Simulation summary

compound & symmetry & method & remark & magnetization M [μ_B/atom] \\
\hline
hexagonal Al2SrO4 & P63, No. 173 & DFT (r2SCAN) & - & 0.00 \\
Nb2N & Pnnm, No. 58 & DFT (r2SCAN) & - & 0.00 \\
InSe & I4/mcm, No. 140 & r2SCAN+rVV10 & - & 0.00 \\
AlGaPt & F-43m, No. 216 & DFT (r2SCAN) & - & 0.00 \\
LiTa2H6 & R-3m & DFT (r2SCAN) & - & 0.00 \\
Ga2In3Cu3P2S6 & I-42m, No. 121 & r2SCAN+rVV10 & - & 0.00 \\
AlCu3As2 & P31m, No. 157 & r2SCAN+rVV10 & - & 0.00 \\
GaHf2Sb3 & P-4m2, No. 115 & DFT (r2SCAN) & - & 0.00 \\
Ir2CoFe3 & P-3m1, No. 164 & DFT (r2SCAN) & - & 2.25 \\
Be3Pd2Fe & P4/mmm, No. 123 & DFT (LDA) & the magnetic order is undecided & 0.00 \\
Cu3Ru3Ti4 & P2/m, No. 10 & DFT (r2SCAN) & - & 0.00 \\
ZnPd2Ni & I4/mmm, No. 139 & DFT (r2SCAN) & - & 0.27 \\